Relaxed structures from a DFT study of Ru on Si's site at the Lomer edge dislocation in Si (Fd-3m)

They can include metastable forms and reference structures, such as a clean host or a free molecule. Learned potentials proposed many of the starting structures, and made any amorphous part.

The defect in the dipole's cell (RuSi559), relaxed in r2SCAN:
560
Lattice="19.118 -19.3038 -1.9265 19.1181 19.3038 1.9234 0 0 15.3992" pbc="T T T"
Si 19.199 -17.247 -0.001
Si 21.216 -15.864 -0.002
Si 17.389 -15.841 -0.002
Si 15.893 -11.68 -0.001
Si 19.629 -11.737 -0.002
Si 23.47 -11.729 -0.002
Si 12.125 -11.558 0
Si 25.45 -10.364 -0.003
Si 10.194 -10.292 0
Si 14.049 -10.294 0
Si 17.783 -10.318 -0.001
Si 21.552 -10.342 -0.003
Si 8.274 -6.471 0
Si 12.115 -6.471 -0.001
Si 15.826 -6.31 0
Si 19.532 -6.192 -0.002
Si 23.404 -6.155 -0.007
Si 27.355 -6.024 -0.002
Si 31.275 -6.028 -0.004
Si 10.194 -5.237 0
Si 6.491 -5.022 0
Si 13.899 -5.022 0
Si 17.579 -4.816 0
Si 21.398 -4.803 -0.001
Si 25.3 -4.721 -0.005
Si 33.338 -4.735 -0.003
Si 29.307 -4.553 -0.012
Si 9.004 -1.243 -0.001
Si 11.386 -1.244 0
Si 5.412 -0.764 0
Si 14.977 -0.765 -0.001
Si 1.542 -0.708 0
Si 18.849 -0.71 -0.001
Si 22.719 -0.664 0.002
Si 35.906 -0.664 -0.003
Si 31.967 -0.545 -0.008
Si 18.849 -18.591 1.924
Si 17.578 -14.485 1.923
Si 21.395 -14.493 1.923
Si 19.53 -13.105 1.923
Si 23.396 -13.132 1.922
Si 15.824 -12.993 1.924
Si 10.194 -9.012 1.925
Si 14.048 -9.011 1.926
Si 17.784 -8.982 1.924
Si 21.554 -8.95 1.921
Si 25.451 -8.928 1.922
Si 29.313 -8.921 1.923
Si 8.263 -7.746 1.925
Si 12.125 -7.747 1.925
Si 15.893 -7.624 1.925
Si 19.628 -7.559 1.923
Si 23.473 -7.561 1.92
Si 27.377 -7.475 1.92
Si 10.194 -3.991 1.925
Si 6.584 -3.72 1.925
Si 13.805 -3.721 1.925
Si 17.389 -3.459 1.924
Si 21.217 -3.434 1.924
Si 25.164 -3.339 1.926
Si 33.463 -3.338 1.923
Si 29.311 -3.106 1.921
Si 8.506 -2.476 1.924
Si 11.883 -2.477 1.925
Si 4.987 -2.097 1.925
Si 15.402 -2.097 1.924
Si 19.199 -2.053 1.925
Si 23.057 -2.018 1.924
Si 35.569 -2.018 1.922
Si 27.059 -1.899 1.901
Si 31.567 -1.891 1.92
Si 7.939 1.897 1.925
Si 12.449 1.897 1.925
Si 3.938 2.024 1.925
Si 16.45 2.023 1.925
Si 20.306 2.057 1.926
Si 24.093 2.106 1.927
Si 34.521 2.1 1.921
Si 27.618 2.455 1.914
Si 31 2.474 1.919
Si 10.193 3.113 1.924
Si 6.044 3.345 1.924
Si 14.343 3.344 1.925
Si 18.289 3.44 1.925
Si 22.111 3.469 1.927
Si 25.704 3.715 1.921
Si 32.921 3.721 1.922
Si 29.304 3.979 1.914
Si 8.258 7.488 1.924
Si 12.13 7.487 1.924
Si 16.037 7.573 1.925
Si 19.878 7.567 1.925
Si 23.613 7.624 1.924
Si 27.38 7.746 1.923
Si 10.194 8.932 1.924
Si 14.056 8.938 1.925
Si 17.954 8.96 1.925
Si 21.724 8.986 1.924
Si 25.457 9.011 1.924
Si 23.681 12.995 1.924
Si 16.112 13.139 1.925
Si 19.977 13.11 1.925
Si 18.113 14.499 1.925
Si 21.929 14.489 1.924
Si 19.198 -17.247 3.849
Si 21.215 -15.864 3.848
Si 17.389 -15.84 3.848
Si 15.892 -11.681 3.849
Si 19.628 -11.737 3.847
Si 23.469 -11.729 3.847
Si 12.12 -11.565 3.849
Si 25.449 -10.364 3.847
Si 10.193 -10.293 3.85
Si 14.044 -10.299 3.849
Si 17.782 -10.318 3.848
Si 21.552 -10.342 3.846
Si 8.274 -6.471 3.85
Si 12.114 -6.471 3.849
Si 15.825 -6.309 3.849
Si 19.531 -6.193 3.848
Si 23.397 -6.164 3.848
Si 27.351 -6.03 3.847
Si 31.273 -6.03 3.848
Si 10.194 -5.237 3.85
Si 6.491 -5.022 3.85
Si 13.898 -5.023 3.849
Si 17.578 -4.815 3.849
Si 21.395 -4.805 3.848
Si 25.288 -4.737 3.848
Si 33.337 -4.737 3.847
Si 29.311 -4.566 3.845
Si 9.003 -1.243 3.849
Si 11.385 -1.244 3.85
Si 5.411 -0.764 3.85
Si 14.976 -0.764 3.849
Si 1.54 -0.707 3.85
Si 18.848 -0.708 3.849
Si 22.72 -0.666 3.849
Si 35.904 -0.665 3.847
Si 26.66 -0.544 3.839
Si 31.963 -0.544 3.847
Si 7.546 0.547 3.849
Si 12.841 0.546 3.849
Si 3.604 0.67 3.85
Si 16.784 0.669 3.849
Si 20.656 0.712 3.849
Si 24.527 0.768 3.847
Si 34.096 0.768 3.847
Si 28.122 1.239 3.846
Si 30.504 1.244 3.847
Si 10.193 4.575 3.849
Si 6.17 4.744 3.849
Si 14.218 4.742 3.85
Si 18.111 4.811 3.85
Si 25.61 5.019 3.846
Si 33.015 5.022 3.847
Si 29.306 5.227 3.843
Si 8.232 6.039 3.849
Si 12.155 6.038 3.849
Si 16.109 6.17 3.85
Si 23.683 6.309 3.848
Si 27.391 6.47 3.847
Si 31.227 6.465 3.845
Si 21.725 10.321 3.849
Si 25.457 10.294 3.849
Si 14.057 10.374 3.849
Si 17.955 10.351 3.849
Si 16.037 11.738 3.849
Si 19.88 11.742 3.85
Si 23.614 11.682 3.849
Si 12.13 11.827 3.849
Si 22.118 15.845 3.849
Si 18.292 15.87 3.849
Si 20.309 17.253 3.849
Si 21.925 4.822 3.852
Si 19.974 6.2 3.85
Si 18.849 -18.591 5.774
Si 17.579 -14.484 5.773
Si 21.395 -14.493 5.773
Si 19.531 -13.104 5.773
Si 23.396 -13.132 5.772
Si 15.824 -12.992 5.774
Si 10.194 -9.012 5.774
Si 14.048 -9.011 5.773
Si 17.783 -8.983 5.773
Si 21.551 -8.953 5.773
Si 25.45 -8.93 5.773
Si 29.312 -8.922 5.773
Si 8.262 -7.747 5.775
Si 12.125 -7.747 5.774
Si 15.892 -7.624 5.773
Si 19.627 -7.561 5.773
Si 23.469 -7.567 5.773
Si 27.375 -7.478 5.773
Si 10.194 -3.991 5.774
Si 6.583 -3.72 5.774
Si 13.805 -3.721 5.774
Si 17.388 -3.459 5.773
Si 21.215 -3.434 5.773
Si 25.161 -3.341 5.773
Si 33.462 -3.339 5.772
Si 29.311 -3.108 5.772
Si 8.505 -2.476 5.774
Si 11.883 -2.477 5.775
Si 4.986 -2.097 5.775
Si 15.401 -2.097 5.774
Si 19.197 -2.052 5.774
Si 23.055 -2.018 5.774
Si 35.569 -2.018 5.772
Si 27.054 -1.895 5.773
Si 31.567 -1.892 5.772
Si 7.938 1.897 5.774
Si 12.448 1.897 5.774
Si 3.938 2.024 5.775
Si 16.45 2.023 5.774
Si 20.307 2.056 5.774
Si 24.103 2.099 5.774
Si 34.521 2.101 5.772
Si 27.621 2.471 5.773
Si 31 2.477 5.774
Si 10.193 3.113 5.774
Si 6.044 3.346 5.774
Si 14.343 3.344 5.774
Si 18.29 3.439 5.774
Si 22.116 3.462 5.774
Si 25.702 3.72 5.773
Si 32.922 3.722 5.773
Si 29.309 3.989 5.773
Si 8.257 7.487 5.774
Si 12.13 7.487 5.774
Si 16.036 7.573 5.774
Si 19.877 7.568 5.774
Si 23.616 7.621 5.774
Si 27.381 7.744 5.773
Si 10.194 8.931 5.774
Si 14.057 8.938 5.774
Si 17.954 8.961 5.774
Si 21.726 8.984 5.774
Si 25.458 9.009 5.773
Si 23.681 12.995 5.773
Si 16.11 13.14 5.774
Si 19.976 13.111 5.774
Si 18.112 14.499 5.774
Si 21.929 14.489 5.774
Si 19.198 -17.247 7.698
Si 21.215 -15.864 7.698
Si 17.389 -15.84 7.698
Si 15.893 -11.68 7.699
Si 19.629 -11.737 7.699
Si 23.47 -11.729 7.698
Si 12.125 -11.558 7.699
Si 25.449 -10.364 7.698
Si 10.194 -10.292 7.7
Si 14.048 -10.294 7.698
Si 17.783 -10.318 7.699
Si 21.552 -10.342 7.699
Si 8.273 -6.472 7.7
Si 12.114 -6.472 7.699
Si 15.825 -6.311 7.698
Si 19.53 -6.193 7.698
Si 23.397 -6.164 7.697
Si 27.351 -6.031 7.698
Si 31.273 -6.031 7.697
Si 10.194 -5.237 7.699
Si 6.491 -5.022 7.699
Si 13.898 -5.023 7.699
Si 17.577 -4.816 7.698
Si 21.395 -4.805 7.698
Si 25.288 -4.737 7.698
Si 33.336 -4.737 7.698
Si 29.312 -4.567 7.699
Si 9.003 -1.243 7.699
Si 11.385 -1.244 7.7
Si 5.411 -0.764 7.7
Si 14.976 -0.764 7.698
Si 1.54 -0.708 7.7
Si 18.848 -0.709 7.698
Si 22.72 -0.666 7.699
Si 35.904 -0.665 7.697
Si 26.66 -0.544 7.709
Si 31.963 -0.544 7.698
Si 7.546 0.547 7.699
Si 12.841 0.546 7.699
Si 3.604 0.67 7.7
Si 16.784 0.669 7.698
Si 20.656 0.712 7.698
Si 24.527 0.768 7.701
Si 34.096 0.768 7.697
Si 28.122 1.239 7.7
Si 30.504 1.244 7.7
Si 10.193 4.575 7.699
Si 6.169 4.744 7.699
Si 14.217 4.743 7.699
Si 18.11 4.811 7.698
Si 21.924 4.822 7.696
Si 25.611 5.018 7.701
Si 33.015 5.022 7.699
Si 29.306 5.227 7.704
Si 8.232 6.039 7.699
Si 12.155 6.039 7.699
Si 16.109 6.17 7.699
Si 19.973 6.201 7.697
Si 23.683 6.308 7.699
Si 27.391 6.47 7.7
Si 31.227 6.465 7.701
Si 21.725 10.321 7.698
Si 25.457 10.294 7.698
Si 14.057 10.373 7.699
Si 17.955 10.351 7.699
Si 16.037 11.737 7.699
Si 19.88 11.743 7.698
Si 23.614 11.682 7.698
Si 12.131 11.825 7.699
Si 22.118 15.845 7.699
Si 18.292 15.87 7.699
Si 20.309 17.253 7.698
Si 18.85 -18.591 9.623
Si 17.579 -14.484 9.623
Si 21.395 -14.494 9.623
Si 19.531 -13.105 9.623
Si 23.396 -13.132 9.623
Si 15.825 -12.992 9.624
Si 10.194 -9.011 9.625
Si 14.049 -9.01 9.624
Si 17.784 -8.982 9.624
Si 21.554 -8.95 9.624
Si 25.451 -8.928 9.623
Si 29.312 -8.921 9.623
Si 8.262 -7.746 9.625
Si 12.126 -7.746 9.624
Si 15.893 -7.623 9.624
Si 19.628 -7.56 9.623
Si 23.473 -7.561 9.625
Si 27.377 -7.476 9.625
Si 10.194 -3.991 9.624
Si 6.583 -3.72 9.624
Si 13.805 -3.721 9.624
Si 17.389 -3.459 9.622
Si 21.217 -3.434 9.622
Si 25.164 -3.339 9.621
Si 33.463 -3.338 9.622
Si 29.312 -3.107 9.623
Si 8.505 -2.476 9.624
Si 11.883 -2.477 9.624
Si 4.987 -2.097 9.625
Si 15.402 -2.098 9.623
Si 19.198 -2.053 9.622
Si 23.057 -2.018 9.623
Si 35.57 -2.018 9.622
Si 27.061 -1.9 9.646
Si 31.567 -1.891 9.624
Si 7.939 1.897 9.624
Si 12.448 1.897 9.624
Si 3.938 2.024 9.624
Si 16.45 2.023 9.623
Si 20.305 2.057 9.622
Si 24.093 2.105 9.622
Si 34.521 2.1 9.622
Si 27.618 2.454 9.632
Si 31 2.474 9.628
Si 10.193 3.113 9.624
Si 6.044 3.346 9.624
Si 14.343 3.344 9.624
Si 18.289 3.44 9.623
Si 22.11 3.468 9.62
Si 25.704 3.714 9.627
Si 32.921 3.721 9.624
Si 29.304 3.979 9.632
Si 8.258 7.487 9.624
Si 12.13 7.487 9.624
Si 16.036 7.573 9.624
Si 19.878 7.567 9.622
Si 23.613 7.624 9.622
Si 27.38 7.746 9.624
Si 10.194 8.931 9.624
Si 14.056 8.938 9.624
Si 17.954 8.96 9.623
Si 21.724 8.986 9.622
Si 25.457 9.01 9.623
Si 23.681 12.995 9.623
Si 16.11 13.14 9.624
Si 19.976 13.11 9.623
Si 18.112 14.499 9.624
Si 21.929 14.489 9.623
Si 19.199 -17.247 11.548
Si 21.216 -15.864 11.548
Si 17.39 -15.841 11.548
Si 15.893 -11.68 11.549
Si 19.629 -11.737 11.548
Si 23.47 -11.729 11.547
Si 12.125 -11.558 11.549
Si 25.449 -10.364 11.548
Si 10.194 -10.292 11.549
Si 14.048 -10.294 11.549
Si 17.783 -10.318 11.548
Si 21.552 -10.342 11.548
Si 8.274 -6.471 11.55
Si 12.115 -6.471 11.549
Si 15.826 -6.31 11.549
Si 19.532 -6.192 11.548
Si 27.354 -6.025 11.547
Si 10.194 -5.237 11.549
Si 6.491 -5.022 11.549
Si 13.899 -5.023 11.549
Si 17.579 -4.815 11.547
Si 21.398 -4.804 11.547
Si 33.338 -4.735 11.548
Si 9.004 -1.243 11.549
Si 11.386 -1.244 11.549
Si 5.411 -0.764 11.549
Si 14.977 -0.765 11.548
Si 1.541 -0.708 11.549
Si 18.848 -0.711 11.548
Si 22.719 -0.665 11.547
Si 35.905 -0.665 11.546
Si 7.546 0.546 11.549
Si 12.842 0.546 11.549
Si 3.605 0.67 11.549
Si 16.785 0.67 11.548
Si 20.656 0.715 11.546
Si 24.519 0.777 11.548
Si 34.097 0.767 11.547
Si 10.194 4.575 11.549
Si 6.17 4.744 11.549
Si 14.218 4.742 11.549
Si 18.112 4.81 11.548
Si 21.924 4.822 11.546
Si 25.608 5.021 11.548
Si 33.016 5.023 11.548
Si 29.312 5.237 11.549
Si 8.232 6.039 11.549
Si 12.156 6.038 11.549
Si 16.109 6.171 11.549
Si 19.974 6.201 11.548
Si 23.682 6.311 11.547
Si 27.391 6.471 11.549
Si 31.232 6.471 11.546
Si 21.724 10.321 11.548
Si 25.457 10.294 11.548
Si 14.057 10.374 11.55
Si 17.955 10.35 11.548
Si 16.037 11.737 11.548
Si 19.879 11.743 11.548
Si 23.614 11.682 11.548
Si 12.129 11.827 11.549
Si 22.118 15.845 11.548
Si 18.292 15.87 11.548
Si 20.309 17.252 11.548
Si 23.404 -6.155 11.552
Si 31.275 -6.028 11.55
Si 25.3 -4.721 11.552
Si 29.306 -4.554 11.555
Si 26.647 -0.582 11.617
Si 31.967 -0.545 11.552
Si 28.12 1.219 11.571
Si 30.503 1.24 11.552
Si 18.851 -18.591 13.473
Si 17.579 -14.484 13.473
Si 21.395 -14.493 13.472
Si 19.531 -13.105 13.473
Si 23.396 -13.132 13.472
Si 15.825 -12.992 13.474
Si 10.194 -9.012 13.474
Si 14.049 -9.01 13.474
Si 17.783 -8.982 13.473
Si 21.553 -8.95 13.472
Si 25.452 -8.927 13.472
Si 29.311 -8.921 13.472
Si 8.262 -7.747 13.474
Si 12.126 -7.746 13.474
Si 15.893 -7.623 13.474
Si 19.628 -7.56 13.473
Si 23.472 -7.562 13.472
Si 27.377 -7.473 13.472
Si 10.195 -3.991 13.474
Si 6.583 -3.72 13.474
Si 13.807 -3.722 13.474
Si 17.39 -3.461 13.473
Si 21.218 -3.437 13.472
Si 25.212 -3.288 13.473
Si 33.472 -3.34 13.472
Si 29.297 -3.067 13.47
Si 8.506 -2.476 13.474
Si 11.885 -2.477 13.474
Si 4.987 -2.097 13.475
Si 15.404 -2.097 13.473
Si 19.201 -2.051 13.473
Si 23.053 -2.005 13.474
Si 35.574 -2.018 13.472
Ru 27.072 -1.907 13.475
Si 31.571 -1.901 13.471
Si 7.939 1.897 13.474
Si 12.45 1.896 13.474
Si 3.939 2.024 13.474
Si 16.453 2.022 13.473
Si 20.31 2.055 13.473
Si 24.093 2.102 13.474
Si 34.522 2.1 13.472
Si 27.623 2.481 13.472
Si 31.001 2.478 13.473
Si 10.194 3.113 13.474
Si 6.044 3.345 13.474
Si 14.345 3.344 13.474
Si 18.292 3.44 13.473
Si 22.113 3.471 13.473
Si 25.698 3.72 13.473
Si 32.924 3.722 13.472
Si 29.313 3.993 13.473
Si 8.258 7.488 13.474
Si 12.13 7.487 13.474
Si 16.037 7.573 13.474
Si 19.878 7.567 13.473
Si 23.613 7.623 13.473
Si 27.38 7.747 13.473
Si 10.194 8.932 13.474
Si 14.056 8.938 13.474
Si 17.954 8.96 13.474
Si 21.725 8.986 13.473
Si 25.457 9.01 13.473
Si 23.681 12.995 13.473
Si 16.112 13.139 13.474
Si 19.977 13.11 13.473
Si 18.113 14.499 13.473
Si 21.929 14.489 13.473
Si 26.644 -0.58 15.331
Si 7.546 0.547 15.399
Si 12.842 0.546 15.399
Si 3.605 0.67 15.399
Si 16.785 0.67 15.399
Si 20.656 0.715 15.4
Si 24.519 0.778 15.399
Si 34.098 0.767 15.396
Si 28.119 1.22 15.374
Si 30.503 1.24 15.394
Si 10.194 4.575 15.399
Si 6.17 4.744 15.399
Si 14.219 4.742 15.399
Si 18.112 4.81 15.399
Si 21.925 4.822 15.4
Si 25.608 5.021 15.398
Si 33.016 5.023 15.397
Si 29.312 5.238 15.397
Si 8.232 6.039 15.399
Si 12.156 6.038 15.399
Si 16.109 6.17 15.399
Si 19.974 6.201 15.399
Si 23.682 6.311 15.399
Si 27.391 6.471 15.398
Si 31.232 6.472 15.398
Si 21.724 10.321 15.398
Si 25.457 10.294 15.398
Si 14.058 10.374 15.399
Si 17.955 10.35 15.399
Si 16.037 11.738 15.399
Si 19.879 11.743 15.398
Si 23.613 11.682 15.398
Si 12.129 11.827 15.399
Si 22.119 15.844 15.398
Si 18.295 15.868 15.399
Si 20.31 17.253 15.398
